Computed values

At the harmonic transition-state theory on RPBE//rev-vdW-DF2 level, the reaction SiHOH* → OH* + SiH* on Ru(0001) (remark: a bond is so stretched that an adsorbate may be little more than its pieces; the barrier may be far too high, as the path may not begin at the reactant's lowest pose) shows a lg(k_fwd/s⁻¹) at 200 °C of -4.8, a lg(k_fwd/s⁻¹) at 300 °C of -1.9 and a lg(k_fwd/s⁻¹) at 400 °C of 0.2.

According to harmonic transition-state theory on optB88-vdW//rev-vdW-DF2, the reaction AlH2(N(CH3)3)* → AlH2* + N(CH3)3* on Al-terminated γ-TiAl(110) (remark: the same calculation in rev-vdW-DF2 missed its lab check on barriers) has a lg(k_fwd/s⁻¹) at 200 °C of 7.9, a lg(k_fwd/s⁻¹) at 300 °C of 8.9, a lg(k_fwd/s⁻¹) at 400 °C of 9.6 and a lg(k_rev/s⁻¹) at 300 °C, site-normalised, unit coverages of 8.6.

According to harmonic transition-state theory on optB88-vdW//rev-vdW-DF2, the surface reaction cyclo[C(CHCH2)CHCHCHCHCH](ads) → cyclo[C(CHCH)CHCHCHCHCH](ads) + H(ads) on Mo(110) (remark: the same calculation in rev-vdW-DF2 missed its lab check on barriers) has a lg(k_fwd/s⁻¹) at 200 °C of 7.5, a lg(k_fwd/s⁻¹) at 300 °C of 8.5, a lg(k_fwd/s⁻¹) at 400 °C of 9.3, a lg(k_rev/s⁻¹) at 300 °C, site-normalised, unit coverages of 5.3 and a log10 of the reaction probability per gas-surface collision at 300 °C of 0.0.

According to harmonic transition-state theory on r2SCAN+rVV10//rev-vdW-DF2, the elementary step CH2CCH* → CH2CC* + H* at the Al/Ir-terminated (110) surface of IrAl (remark: the same calculation in rev-vdW-DF2 missed its lab check on barriers; a much lower path may exist) has a lg(k_fwd/s⁻¹) at 200 °C of -2.2, a lg(k_fwd/s⁻¹) at 300 °C of 0.6, a lg(k_fwd/s⁻¹) at 400 °C of 2.6 and a lg(k_rev/s⁻¹) at 300 °C, site-normalised, unit coverages of 3.3.

According to harmonic transition-state theory on r2SCAN+rVV10//rev-vdW-DF2, loss of one H from AlH3(N(CH3)3)* to form AlH2(N(CH3)3)* and H* on nickel (111) (remark: the same calculation in rev-vdW-DF2 missed its lab check on barriers; it probably has a faster way to split) has a lg(k_fwd/s⁻¹) at 200 °C of 12.9, a lg(k_fwd/s⁻¹) at 300 °C of 12.9, a lg(k_fwd/s⁻¹) at 400 °C of 13.0, a lg(k_rev/s⁻¹) at 300 °C, site-normalised, unit coverages of 11.7 and a log10 of the reaction probability per gas-surface collision at 300 °C of 0.0.

At the harmonic transition-state theory on rev-vdW-DF2 level, the reaction Ti(CH3CH(CH3)O)4* → Ti(CH3CH(CH3)O)3(CH3C(CH3)O)* + H* on Si-terminated C49-TiSi2(021) (axes a < c < b) (remark: this method missed its lab check on barriers) shows a lg(k_fwd/s⁻¹) at 200 °C of 1.4, a lg(k_fwd/s⁻¹) at 300 °C of 3.4, a lg(k_fwd/s⁻¹) at 400 °C of 4.8, a lg(k_rev/s⁻¹) at 300 °C, site-normalised, unit coverages of -0.8 and a log10 of the reaction probability per gas-surface collision at 300 °C of -2.5.

At the harmonic transition-state theory on RPBE//rev-vdW-DF2 level, the reaction CH2CHC* → CH2* + CHC* on Co/Si-terminated CoSi(100) precovered with 15.4 Si per nm² (1.17 nm² cell) (remark: the barrier may be too high, as the path starts above the reactants' lowest state) shows a lg(k_fwd/s⁻¹) at 200 °C of -15.8, a lg(k_fwd/s⁻¹) at 300 °C of -10.9 and a lg(k_fwd/s⁻¹) at 400 °C of -7.4.

According to harmonic transition-state theory on r2SCAN+rVV10//rev-vdW-DF2, Mo(HBr)(NH2)Br3* → Mo(NH2)Br3* + HBr* on the Mo/N-terminated β-Mo2N(001) surface (remark: the same calculation in rev-vdW-DF2 missed its lab check on barriers; may include the slab's own magnetism) has a lg(k_fwd/s⁻¹) at 200 °C of 11.4, a lg(k_fwd/s⁻¹) at 300 °C of 11.8, a lg(k_fwd/s⁻¹) at 400 °C of 12.0 and a lg(k_rev/s⁻¹) at 300 °C, site-normalised, unit coverages of 9.7.

According to harmonic transition-state theory on optB88-vdW//rev-vdW-DF2, the reaction Sc(cyclo[CCHCHCHCH])* → Sc* + cyclo[CCHCHCHCH]* on Al/Sc-terminated Al3Sc(111) precovered with 10.3 N per nm² (periodic surface cell of 1.16 square nanometres) (remark: the same calculation in rev-vdW-DF2 missed its lab check on clean surfaces' barriers; the surface itself rearranges; the layer rearranges into a higher form than its reference, and a lower one may exist; the barrier may be far too high, as the path may not begin at the reactant's lowest pose; the saddle has no imaginary mode on a rigid slab; may include a further rebuilding of the surface) has a lg(k_fwd/s⁻¹) at 200 °C of 0.5, a lg(k_fwd/s⁻¹) at 300 °C of 2.7 and a lg(k_fwd/s⁻¹) at 400 °C of 4.2.

According to harmonic transition-state theory on optB88-vdW//rev-vdW-DF2, cleavage of the bond between Al and N(CH3)2 in CpAl(N(CH3)2)2* yielding CpAl(N(CH3)2)* + N(CH3)2* on the Al/Ni-terminated NiAl(110) slab (remark: the same calculation in rev-vdW-DF2 missed its lab check on barriers) has a lg(k_fwd/s⁻¹) at 200 °C of 6.3, a lg(k_fwd/s⁻¹) at 300 °C of 7.6, a lg(k_fwd/s⁻¹) at 400 °C of 8.5, a lg(k_rev/s⁻¹) at 300 °C, site-normalised, unit coverages of 7.9 and a log10 of the reaction probability per gas-surface collision at 300 °C of 0.0.

According to harmonic transition-state theory on r2SCAN+rVV10//rev-vdW-DF2, CH3C* dissociation to CH2C* + H* over Si-terminated HfSi(210) (lattice constants b < c < a) (remark: the same calculation in rev-vdW-DF2 missed its lab check on barriers) has a lg(k_fwd/s⁻¹) at 200 °C of 7.3, a lg(k_fwd/s⁻¹) at 300 °C of 8.3, a lg(k_fwd/s⁻¹) at 400 °C of 8.9 and a lg(k_rev/s⁻¹) at 300 °C, site-normalised, unit coverages of 9.7.

According to harmonic transition-state theory on optB88-vdW//rev-vdW-DF2, c-C5(ads) → CCCCC(ads) on Ir(211) (ring-C5: a ring of bare carbon atoms) (remark: the same calculation in rev-vdW-DF2 missed its lab check on barriers) has a lg(k_fwd/s⁻¹) at 200 °C of 6.6, a lg(k_fwd/s⁻¹) at 300 °C of 7.8, a lg(k_fwd/s⁻¹) at 400 °C of 8.7 and a log10 k_r (s⁻¹) for the reverse reaction at 300 °C of -7.9.